Simulation summary

We ran PBE0 on YInGa2O6 (P-3m1) (on the lattice of ScInGa2O6) and found that its theoretical VBM–CBM gap is 4.75 eV.